{"compound": "HfTiZnIn", "space_group": "P4mm", "method": "HISS", "volume per atom [Å3/atom]": 18.4}
{"compound": "orthorhombic ordered Sn₁.₅Si₁.₅Pb", "space_group": "Amm2", "system": "2 GPa", "method": "DFT-LDA", "lowest Γ-point phonon frequency excluding acoustic modes (imaginary reported as negative) [1/cm]": 22.82}
{"compound": "tetragonal MnFeZn₄", "space_group": "P4/mmm", "system": "-0.8% axial strain in the [100] direction", "method": "HISS", "magnetization M [Bohr magnetons per atom]": 1.19}
{"compound": "tetragonal MoAlSb", "space_group": "I4mm", "method": "r²SCAN", "average DOS within approximately ±0.2 eV of the Fermi level [states/eV per atom]": 0.090}
{"compound": "Nb6MoW5", "space_group": "Imm2", "method": "GGA-PBEsol", "B0 [GPa]": 249}
{"compound": "Cu3Au-type TiIr₃", "method": "HSE", "average DOS within approximately ±0.4 eV of the Fermi level [states/eV per atom]": 0.524}
{"compound": "Pd3Hg", "space_group": "I4/mmm", "method": "HSE", "lowest Γ-point phonon frequency excluding acoustic modes (imaginary reported as negative) [1/cm]": 115.5}
{"compound": "monoclinic Ca₂AuGa₃", "space_group": "Cm", "system": "-2.4% axial strain in the [001] direction", "method": "GGA-PBEsol", "remark": "without LO-TO splitting", "highest optical phonon frequency at Γ [1/cm]": 224}
{"compound": "trigonal MgCdMn₄Te₆", "space_group": "P3m1", "system": "constrained to the MgCdZn₄Te₆ lattice", "method": "HSE", "largest single-site spin moment (m_max) [μ_B]": 4.525}
{"compound": "tetragonal In₂N", "space_group": "I4₁/amd", "method": "GGA-PBEsol", "formation energy per atom [eV atom⁻¹]": 0.41}
{"compound": "cubic Mo₃As", "space_group": "Pm-3n", "system": "constrained to the Nb₃As lattice", "method": "PET-OMat-S (machine-learned potential)", "lowest Γ-point phonon frequency excluding acoustic modes (imaginary reported as negative) [1/cm]": 71.02}
{"compound": "orthorhombic K₂PdS₂", "space_group": "Cmc2₁", "method": "r²SCAN", "average electron effective mass [m_e]": 0.80}